First-principles data

## monoclinic HfO2(001) after amination, with bridge-bonded NH2 at 3.8 nm⁻² and bridge-bonded OH at 3.8 nm⁻², O atom (in OH; bonded to H, and to 2 Hf of the surface) of reacted H2O (split into OH (on Hf) and H (on N)), at a coverage of 0.95/nm²
PBEsol ΔSCF on r2SCAN+rVV10 geometries results
remark: not checked against measurements; the surface is metastable, as it has a lower form; other products may be lower
core-level O 1s binding-energy shift (relative to O bonded to 2 H in gaseous H2O): -3.99 eV

## bixbyite In2O3 (Ia-3), C on O's site next to interstitial H, net spin 1 μB at charge 0 and 0 μB at charge -1
HSE06 + one-dimensional multiphonon theory results
remark: one charge is never the lowest (negative U); the carrier changes its orbital on the way; the host also self-traps holes; from an extrapolated curve; other routes probably dominate; such values missed their lab check badly, and real capture can be far faster
direct multiphonon capture cross-section at 300 K (hole capture at charge -1): 6.9e-19 cm²
direct multiphonon capture cross-section at 150 K (hole capture at charge -1): 2.1e-19 cm²
direct multiphonon capture cross-section at 450 K (hole capture at charge -1): 4e-18 cm²
direct multiphonon capture coefficient at 300 K (hole capture at charge -1): 3.6e-12 cm³/s
activation energy of the capture cross-section near 300 K (hole capture at charge -1): 0.09 eV

## Zn7MgSe8 (F-43m), Li interstitial (Li_i), ordered alloy
r2SCAN with HSE06 band edges + a hydrogenic model with r2SCAN's band mass results
remark: a lower state may be missing; the host's gap may be too narrow
transition level above valence band (+1/0): 2.47 eV
transition level below conduction band (+1/0): 0.02 eV

## ZrO2, polar orthorhombic Pca21 structure, O sublattice 3.12% vacant with no charge compensation, (111) film at +2% biaxial strain (Zr32O62 cell), homogeneous polar-to-reversed-polar path via tetragonal symmetry
r2SCAN+rVV10 results
remark: this method missed its lab check; real films switch at far lower fields
intrinsic coercive field from the path's steepest slope (forward): 8.8 MV/cm
intrinsic coercive field from the path's steepest slope (backward): 8.2 MV/cm

## a-Si2N2O (1.7 NH2 nm⁻², 3.4 OH nm⁻², 3.4 NH nm⁻²), etch step (*NH)2(*O)SiF + HF(g) + HF(g) → (*NH)(*O)SiF2 + *NH2 + HF(g) (HF breaking the Si-N back bond, with a second HF as the proton's relay), starting coordination of the Si site: 1 F at 1.59 Å + 1 O at 1.64 Å + 2 N at 1.69, 1.71 Å, scissile bond 1.71 Å, A_cell = 1.18 nm²
rev-vdW-DF2//r2SCAN+rVV10 results
remark: not checked against measurements; a proton is already shared or passed in the adsorbed state; one patch of a glass that a learned potential made; one site of one small amorphous model; the surface is metastable, as it has a lower form
co-adsorption energy of both molecules before reaction (negative if bound): -1.64 eV

## gaseous Se(tBu)2, name: bis(tert-butyl)selenium
binary-encounter-Bethe (BEB) theory on Hartree-Fock orbitals with an ωB97M-V threshold results
remark: not checked against measurements
total electron-impact ionization cross section at 8 eV: 0.0728 Å²
total electron-impact ionization cross section at 10 eV: 0.745 Å²
total electron-impact ionization cross section at 12 eV: 1.71 Å²
total electron-impact ionization cross section at 15 eV: 3.87 Å²
total electron-impact ionization cross section at 20 eV: 9.45 Å²
total electron-impact ionization cross section at 30 eV: 17.7 Å²

## Al3Ru2 (I4/mmm), unsupported (001) film with a thickness of 1.43 nm, made, 10 atomic layers thick, Al surface and Ru subsurface layers on each side, 1.26 Å apart before relaxation
RPBE on rescaled r2SCAN geometries results
remark: not checked against measurements
excess energy over the bulk crystal (0 K): 0.143 eV/atom
excess energy per nominal surface area (0 K): 1.18 J/m²

## cubic BN (F-43m) doped with Se on 3.12% of the N sites (2.7×10²¹ cm⁻³), regularly spaced neutral dopants, constrained to the pristine r2SCAN cell, no SO coupling
HSE06 on r2SCAN geometries results
remark: this method missed its lab check
computed change in the band gap on doping (between the host-like band edges): -0.492 eV

## sapphire (aluminum oxide), Fe interstitial (Fe_i), q = +3, 1 unpaired spin
HSE06 results
on-site force constant of Fe (softest direction): 38.5 eV/Å²
on-site force constant of Fe (intermediate direction): 40.4 eV/Å²
on-site force constant of Fe (stiffest direction): 48.3 eV/Å²

## an extra Au atom in amorphous SiO2, charge +3, Fermi level at mid-gap, mean over cells' lowest sites
HSE06 on r2SCAN geometries results
remark: not checked against measurements; a learned potential made the glass; charge or spin leaves the guest in some cells; an electronic state is unsure; this method may prefer other sites
solution energy (against a free Au atom): 7.99 eV

## HfO2 (polar orthorhombic Pca2₁) doped with Al on 12.5% of the cation sublattice and charge-balanced by vacancies on 3.12% of O sites, (111) epitaxial film, biaxial strain of 0%, alloy modelled by one Hf28Al4O62 SQS, spatially uniform switching where the spacer layers turn polar and the polar layers turn into spacers
r2SCAN results
remark: not checked against measurements; a more distorted form of the stress-free polar phase is lower; another path to the same state is lower
switching barrier: 17.3 meV per formula unit

## bare β-Si3N4(0001), N atom (bonded to 2 C and Zr, and to Si of the surface; one of 3 alike) of intact adsorbed Zr(NMe2)4, coverage 0.67 per nm²
PBEsol ΔSCF on r2SCAN+rVV10 geometries results
remark: not checked against measurements; the surface is metastable, as it has a lower form; partly dissociated, with a bond stretched by over 18%
core-level N 1s binding-energy shift (relative to N bonded to 2 C and Zr in gaseous Zr(NMe2)4): 1.77 eV